| crystal | space group | method | bulk modulus [GPa] |
|---|---|---|---|
| Al₅C₃N | P6₃/mmc | DFT (r2SCAN) | 180 |
| Li4BaSe3 | R-3m | r2SCAN+rVV10 | 36 |
| K3Ga3Sn12Ge8 | Pm-3n | DFT (r2SCAN) | 46 |
| RhGaSe₃ | R3m | r2SCAN+rVV10 | 48 |
| Th₂Te₅ | C2/m | r2SCAN+D4 | 35 |
| SnIn₁₂Ag₅ | I422 | DFT (r2SCAN) | 55 |
| Sc₂TmLaO₆ | Pmc2₁ | DFT (r2SCAN) | 173 |
| Be₃MgSe₄ | I-42m | DFT (r2SCAN) | 70 |